Calculated properties

With HSE, we obtain for sodium on the gallium site in beta-gallium(III) oxide (C2/m) (Ga sublattice position coordinated by 6 O atoms, mean separation 2.00 Å, total spin magnetization 1 μB (charge state +1), 0 μB (charge state 0)) (remark: such energies were too low in their lab check) a vertical photoluminescence energy for electron capture at charge +1 of 1.97 eV.

Calculations on niobium on the magnesium site in B1 magnesium oxide (net spin moment: 2 μB for charge +1, 3 μB for charge 0) with HISS (remark: such values missed their lab check) yield a vertical photoluminescence energy for electron capture at charge +1 of 1.18 eV, an E_opt (vertical), electron photoionization to the conduction band from charge 0 of 3.80 eV, a vertical photoluminescence energy for hole capture at charge 0 of 4.01 eV and a vertical absorption energy for exciting a valence band electron to the defect at charge +1 of 6.63 eV.

With r²SCAN, we obtain for hafnium on the gallium site in cubic gallium phosphide (net spin moment: 1 μB for charge 0, 2 μB for charge -1) (remark: such energies were too low in their lab check) a vertical photoluminescence energy for electron capture at charge 0 of 0.05 eV, an E_opt (vertical), electron photoionization to the conduction band from charge -1 of 0.18 eV, a vertical photoluminescence energy for hole capture at charge -1 of 1.67 eV and a vertical absorption energy for exciting a valence band electron to the defect at charge 0 of 1.79 eV.

With HISS, we obtain for a vacancy of O in rutile GeO2 (P42/mnm) (net spin 1 μB at charge +1 and 0 μB at charge 0) (remark: one charge is never the lowest (negative U); such values missed their lab check) a vertical photoluminescence energy for electron capture at charge +1 of 0.34 eV, an E_opt (vertical), electron photoionization to the conduction band from charge 0 of 3.33 eV, a vertical photoluminescence energy for hole capture at charge 0 of 1.71 eV and a vertical absorption energy for exciting a valence band electron to the defect at charge +1 of 4.70 eV.